Calculated properties

Within GGA-PBEsol, the band of the rock of CH3 bonded to Si (the highest in wavenumber of 3 such; 3 modes per cell) at the reacting site before the step O-SiMe3* + AlMe2(OiPr) → O-AlMe(OiPr)* + SiMe4 (earlier: SiMe3(NMe2) binds at O-H and loses NMe2 as HNMe2) on hydroxylated α-cristobalite SiO2(101) (single silanols, 4.9 OH/nm²) (lateral cell size 1.6 nm²) (remark: not checked against measurements) is found to have an infrared intensity (per cell, field normal to the surface) of 41 km/mol.